Calculated properties

Compound	Symmetry	Case	Theory	Remark	Result
Ba<sub>3</sub>HfMn<sub>2</sub>O<sub>9</sub>	P-3m1	+4.5% shear strain between [0001] and [11-20]	DFT (PBEsol)	-	magnetic moment per atom 0.00 Bohr magnetons per atom
Cd3Sn2Se3TeS	Cm	-	r2SCAN meta-GGA	-	mean atomic volume 30.5 Å3/atom
HgWO4	Cmcm	-	DFT-LDA	doubtful: it includes the strain energy of another functional's geometry	relative energy vs. the I41/a polymorph -4.88 meV per atom
SrRu<sub>2</sub>Se<sub>6</sub>	P-31m	-	r2SCAN meta-GGA	-	density of states within about 0.2 eV of the Fermi energy 0.323 states/eV per atom; G<sub>Hill</sub> 37.00 GPa; E<sub>VRH</sub> 95.67 GPa; elastic stiffness constant C<sub>11</sub> 141.3 GPa; elastic stiffness constant C<sub>12</sub> 76.74 GPa; elastic stiffness constant C<sub>13</sub> 50.10 GPa
Hf2VS2Se4	P-3m1	+0.8% uniaxial strain along [0001]	r2SCAN+rVV10	-	magnetic moment per atom 0.12 Bohr magnetons per atom
CaFeNiSi2	I-4m2	-	DFT-LDA	doubtful: the average over energy may be far from the value at the Fermi level itself, and can even change the other way	density of states within about 0.2 eV of the Fermi energy 0.521 states/eV per atom
In5Bi3S3	Pmm2	-	AK13	-	reflectance at 589 nm 35.46 %; extinction coefficient k at 589 nm 1.284; n(193 nm) 1.084; extinction coefficient k at 193 nm 1.692
Hg<sub>4</sub>Zn<sub>4</sub>Se<sub>7</sub>Te	P3m1	-	r2SCAN0	-	calculated band-gap energy 0.63 eV